Simulation summary

formula	space group	system	theory	remark	electron affinity [eV]	experimental value
zincblende gallium monophosphide(110) slab	-	15.4 Å film	GGA-PBE	-	4.2	electron affinity 3.45 eV (single crystal, (110) face, cleaved surface, approximate preliminary value, photoemission)
monoclinic InGaO3(100) slab	-	19.1 Å film	r2SCANh	-	4.3	-
monoclinic zirconium(IV) oxide(001) slab	-	10.4 Å film	HSE06@PBE	-	2.8	ZrO2 (phase not stated): electron affinity 2.07 eV
In2AlN3(010) slab	No. 44	10.2 Å film	GGA-PBE	-	4.4	-
aluminium nitride(110) slab	No. 216	6.2 Å film	RPBE	-	3.0	AlN (P63mc): electron affinity 1.9 eV
rhombohedral diindium trioxide(0001) slab	-	19.3 Å film	GGA-PBEsol	-	5.2	In2O3 (Ia-3): electron affinity 4.5 eV
chalcopyrite BeSnP2(110) slab	-	7.6 Å film	GGA-PBE	-	4.4	-
gallium germanium telluride	-	2D sheet	r²SCAN	-	3.9	-
ordered GaP0.25As0.5Sb0.25(010) slab	No. 8	8.2 Å film	GGA-PBE	-	3.9	-
rutile-type silicon(IV) oxide(100) slab	-	6.3 Å film	GGA-PBE	-	4.0	SiO2 (amorphous): electron affinity 0.9 eV (298 K)
In2GaSb3(11-20) slab	No. 156	4.5 Å film	AM05	-	3.5	-
CsBiF6	R-3	(11-20) surface, 8.0 Å film	HSE06@PBE	-	6.0	-
boron nitride	No. 187	2D sheet, 2 layers	DFT-LDA	doubtful	1.9	BN (cubic, F-43m): electron affinity -0.3 eV
tetradymite-type Bi2Te2Se	-	2D sheet, 1 layer	r2SCAN+D3(BJ)	-	4.5	-
Sc2CS	P3m1	(11-20) surface, 5.7 Å film	r²SCAN	-	2.3	-
elemental silicon-I(110) slab	-	9.6 Å film, hydrogen-capped	WC	-	3.7	-